Calculated properties

La8SiSe4S3 in R-3m by r2SCAN+rVV10 -> formation energy from the elements -2.19 eV atom⁻¹
Cr₃CuO₈ in C2/m by r2SCAN+U -> nearest-neighbour Cr–O distance 1.61 Å, nearest-neighbour Cu–O distance 1.98 Å